Compound	Case	Functional	Remark	Result	observed
gaseous Bi(OtBu)	name: (tert-butoxo)bismuth	binary-encounter-Bethe (BEB) theory on Hartree-Fock orbitals with an ωB97M-V threshold	not checked against measurements	total cross section for ionization by electron impact at 50 eV 15.9 Å²; total cross section for ionization by electron impact at 70 eV 16.7 Å²; total cross section for ionization by electron impact at 100 eV 16.1 Å²; total cross section for ionization by electron impact at 200 eV 12.6 Å²; total cross section for ionization by electron impact at 500 eV 7.30 Å²; total cross section for ionization by electron impact at 1000 eV 4.40 Å²	-
β-Si3N4(0001) surface with 6.0 NH2 and 6.0 NH groups per nm²	Si atom (in C5H13O2Si; bonded to 2 O and C, and to N of the surface) of the adsorbed product of the step N-H* + Si(nPr)(OMe)3 → N-Si(nPr)(OMe)2* + MeOH, surface coverage 0.67 nm⁻²	r2SCAN on r2SCAN+rVV10 geometries	the product may have lower forms	ground-state Bader charge of Si 3.06 e; Bader charge on Si in the core-hole state, including the charge of the hole 2.88 e; adsorbate Bader electron gain in the core-hole state (overstates charge transfer) 0.31	-
fcc Au	-	RPBE	-	length of lattice vector a 4.198 Å	a = 4.07 Å (face-centered cubic, 293 K, printed as angstrom, possibly old kX scale)
beryllium- and zirconium-codoped wurtzite AlN, with 12.5% and 12.5% of cation sites occupied, respectively	0 GPa, Al36Be6Zr6N48 quasirandom supercell, single configuration	DFT-r2SCAN	the same calculation in r2SCAN+rVV10 missed its lab check	ε∞ perpendicular to c 4.82; extraordinary component of the high-frequency dielectric tensor, E ∥ c 5.03	-
H⁺ release from aqueous [Ni(C5H7O2)(H2O)4]⁺ to form dissolved [Ni(C5H7O2)(OH)(H2O)3]	ligand, in any protonation state: acetylacetonate	ωB97M-V/SMD//B3LYP-D4 with no outer waters and a literature proton hydration energy	this method missed its lab check; the method's mean absolute error on like measurements is 4.1 log units	pKa value at 25 °C 12.7; standard Gibbs energy of reaction (ΔrG°) at 25 °C 72.3 kJ/mol	-
otherwise H-covered 4H-SiC(0001)	reaction SiH3* → SiH2* + H* (decomposition of an adsorbed fragment; the group's H moves to a surface Si atom that is two bonds from its site) at two neighbouring top atoms (Si-SiH3 and bare Si), in-plane supercell area 0.98 nm²	r2SCAN+rVV10	not checked against measurements	ΔrE -0.10 eV	-
dissociation of MoOI* into MoI* and O* on Si-terminated hexagonal MoSi2(10-11)	-	harmonic transition-state theory on RPBE//rev-vdW-DF2	-	log10 of the forward rate coefficient in s⁻¹ at 200 °C 10.5; log10 of the forward rate coefficient in s⁻¹ at 300 °C 10.9; log10 of the forward rate coefficient in s⁻¹ at 400 °C 11.2; log10 of the reverse reaction rate per site in s⁻¹ at unit coverages and 300 °C 8.4	-
amorphous oxide with a metal composition of In:Ga:Zn = 1:1:4	O atom (neighbours Zn at 1.95 Å (which has 4 O), In at 2.09 Å (5 O), In at 2.15 Å (6 O), Zn at 2.31 Å (5 O)), no defects, quench #1, broadening = 1 eV, energy calibrated to expt. ZnO peak	r2SCAN with a full core hole	such values missed their lab check; a learned potential made the glass	oxygen K-edge photoabsorption onset (defined by σ reaching 0.25 Mb) 531.80 eV; centre of gravity of the oxygen K-edge X-ray absorption spectrum over 528–548 eV 538.26 eV; O K-edge XAS peak position (1st of 4 peaks) 534.1 eV; O K-edge absorption peak energy (2nd of 4 peaks) 536.2 eV; E_peak (O K-edge absorption, peak 3 of 4) 543.8 eV; O K-edge XAS peak position (4th of 4 peaks) 547.0 eV	-
unfunctionalized GaN(10-10)	ordered monolayer of the thiol C8H18S (R-SH → RS* + H*, R = octyl, H* on a surface anion), 4.06 molecules per square nanometre, with 2 in the computational cell	rev-vdW-DF2	this kind of calculation missed its lab check; such tilts were far too large	average tilt of the tails away from the perpendicular to the surface 45.5 °	-
Ir_3 supported on bare W2N(001) with the tetragonal β-Mo2N structure	lowest energy found, reactions with the surface allowed	DFT-PBEsol	it reacts with the surface, and a lower structure may well be missing; the surface is metastable, as it has a lower form	closest Ir···Ir contact within the cluster 2.65 Å; shortest distance to a surface N atom 1.98 Å; Q_Bader of the cluster -1.71 e; net Hirshfeld spin moment of the cluster 0.0 μB; adhesion energy relative to the free cluster frozen in its supported geometry (positive = bound) 18.29 eV	-
4-formula-unit SrTiO3 perovskite supercell with 1 Ba substituted for Sr	(001) film clamped to the lattice of SrMoO3, space group Pm, pseudocubic axes a ≤ b	DFT (LDA)	the same calculation in PBEsol on the r2SCAN+rVV10 structure missed its lab check; for one orientation of the dopants	optical relative permittivity parallel to a 6.06; b-axis optical permittivity 6.06; optical-frequency dielectric constant for E ∥ c 6.35	-
Si/C co-substituted wurtzite Al0.67Sc0.33N (2.08% of cation sites Si, 2.08% of anion sites C)	0 GPa, Al31Sc16SiCN47 quasirandom supercell, single configuration	DFT-r2SCAN	-	basal-plane static dielectric constant at fixed strain 9.57; c-axis static dielectric constant, strain-clamped 13.36	-